| crystal | space group | system | method | net magnetic moment [μB/atom] |
|---|---|---|---|---|
| Fe1 Ni2 Pt3 | P-1 | P-1-type ordering | r2SCAN | 0.99 |